Computed values

r2SCAN+rVV10 run on trigonal Sn4ZrS6Se4 [P3m1], S-site N (site 4 of 6), site fraction 1/18 finished: net spin moment of the cell = 1 μB, largest spin moment on one atom = 0.775 μB
ωB97X run on Ge5Si5C2 [P3m1], neutral Si vacancy (next to 3 C and 1 Ge), 36-atom cell (remark: doubtful) finished: net spin moment of the cell = 0.500 μB, largest spin moment on one atom = 0.062 μB